Simulation summary

compound, space group, functional, result
CuPt2RhO6, Cmmm, r2SCAN+U, field gradient Vzz (Cu) -16.6 ×10²¹ V/m²; field gradient's asymmetry (Cu) 0.13; quadrupole coupling size (Cu) 88.4 MHz; highest NQR line (Cu) 44.3 MHz
Zr2Cu3Zn4, Fmmm, DFT (r2SCAN), field gradient Vzz (Zr) -3.14 ×10²¹ V/m²; field gradient's asymmetry (Zr) 0.42; quadrupole coupling size (Zr) 13.4 MHz; highest NQR line (Zr) 3.88 MHz; field gradient Vzz (Zn) -3.71 ×10²¹ V/m²; field gradient's asymmetry (Zn) 0.73
Ca4PdN2, Cmcm, DFT (r2SCAN), field gradient Vzz (N) 1.53 ×10²¹ V/m²; field gradient's asymmetry (N) 0.26; quadrupole coupling size (N) 0.756 MHz; highest NQR line (N) 0.617 MHz
Ba2CaGa2As4, C2/m, r2SCAN+rVV10, field gradient Vzz (Ba) -2.40 ×10²¹ V/m²; field gradient's asymmetry (Ba) 0.46; quadrupole coupling size (Ba) 13.7 MHz; highest NQR line (Ba) 7.09 MHz; field gradient Vzz (Ca) 3.81 ×10²¹ V/m²; field gradient's asymmetry (Ca) 0.03
La2Ru, Pnma, DFT (r2SCAN), field gradient Vzz (Ru) -2.52 ×10²¹ V/m²; field gradient's asymmetry (Ru) 0.07; quadrupole coupling size (Ru) 28.1 MHz; highest NQR line (Ru) 8.41 MHz
RbZn13, Fm-3c, DFT (r2SCAN), field gradient Vzz (Rb) 0.00 ×10²¹ V/m²
Ag4(SO4)Te, P213, DFT (r2SCAN), field gradient Vzz (Te) -13.7 ×10²¹ V/m²; field gradient's asymmetry (Te) 0.00; field gradient Vzz (S) -0.84 ×10²¹ V/m²; field gradient's asymmetry (S) 0.00; quadrupole coupling size (S) 1.40 MHz; highest NQR line (S) 0.702 MHz
Ag3Au2Bi2, C2/m, DFT (r2SCAN), field gradient Vzz (Bi) 11.0 ×10²¹ V/m²; field gradient's asymmetry (Bi) 0.95; quadrupole coupling size (Bi) 112 MHz; highest NQR line (Bi) 17.2 MHz
Y6MgSi2Se14, P3, DFT (r2SCAN), field gradient Vzz (Mg) 0.114 ×10²¹ V/m²; field gradient's asymmetry (Mg) 0.00; quadrupole coupling size (Mg) 0.549 MHz; highest NQR line (Mg) 0.165 MHz
Ta2Nb2Mn, I4/mmm, DFT (r2SCAN), field gradient Vzz (Ta) 2.56 ×10²¹ V/m²; field gradient's asymmetry (Ta) 0.00; quadrupole coupling size (Ta) 196 MHz; highest NQR line (Ta) 42.0 MHz; field gradient Vzz (Nb) 2.35 ×10²¹ V/m²; field gradient's asymmetry (Nb) 0.00
Ag3Au2In2, C2/m, DFT (r2SCAN), field gradient Vzz (In) -3.19 ×10²¹ V/m²; field gradient's asymmetry (In) 0.63; quadrupole coupling size (In) 59.6 MHz; highest NQR line (In) 9.61 MHz
HfZrNiP, P21/m, DFT (r2SCAN), field gradient Vzz (Hf) -8.37 ×10²¹ V/m²; field gradient's asymmetry (Hf) 0.34; quadrupole coupling size (Hf) 682 MHz; highest NQR line (Hf) 144 MHz; field gradient Vzz (Zr) -2.65 ×10²¹ V/m²; field gradient's asymmetry (Zr) 0.28
K3Fe2Se4, Pnma, r2SCAN+rVV10, field gradient Vzz (Fe) 7.52 ×10²¹ V/m²; field gradient's asymmetry (Fe) 0.55
SnNb3(PO4)6, R3, DFT (r2SCAN), field gradient Vzz (Sn) 0.76 ×10²¹ V/m²; field gradient's asymmetry (Sn) 0.00
Sr2ScTaO6, P21/c, DFT (r2SCAN), field gradient Vzz (Sr) -3.84 ×10²¹ V/m²; field gradient's asymmetry (Sr) 0.54; quadrupole coupling size (Sr) 28.3 MHz; highest NQR line (Sr) 4.61 MHz; field gradient Vzz (Sc) 0.33 ×10²¹ V/m²; field gradient's asymmetry (Sc) 0.61
BaB2S4, R-3c, r2SCAN+rVV10, field gradient Vzz (B) 2.47 ×10²¹ V/m²; field gradient's asymmetry (B) 0.28; quadrupole coupling size (B) 2.43 MHz; highest NQR line (B) 1.23 MHz